Simulation summary

With SevenNet-0 (machine-learned potential), we obtain for ScInAl2O6 (Cm) a formation enthalpy of -2.71 eV per atom.
With PET-OMat-S (machine-learned potential), we obtain for IrNi$_{6}$AgAl$_{8}$ (Cmmm) a formation enthalpy of -0.60 eV per atom.
Calculations on CGSe (Ibam) with DFT-LDA (remark: doubtful: it includes the strain energy of another functional's geometry) yield a formation enthalpy of -0.32 eV per atom. Measurements on CuGaSe2 (I-42d) find a formation enthalpy of -316.6 kJ/mol.
Calculations on lanthanum gadolinium oxide (P2/c) with r²SCAN (remark: doubtful: it includes the strain energy of another functional's geometry) yield a formation enthalpy of -3.74 eV per atom.
Calculations on NaCdBr$_{3}$ (R-3) with DFT-LDA yield a formation enthalpy of -1.38 eV per atom.
With OFR2, we obtain for Pd$_{4}$In$_{3}$Sn$_{3}$ (Pm) (remark: doubtful: it includes the strain energy of another functional's geometry) a formation enthalpy of -0.41 eV per atom.
Calculations on LiLuNiSi (F-43m) with PET-OMat-S (machine-learned potential) yield a formation enthalpy of -0.57 eV per atom.
With GGA-PBEsol, we obtain for Ni$_{2}$AuCuSn$_{4}$ (P-31m) a formation enthalpy of -0.23 eV per atom.